compound & space group & system & functional & shear modulus G at small strain [GPa] \\
\hline
Cu & Fm-3m & in shear on (111) along [1-10], other stresses relaxed & r²SCAN & 38 \\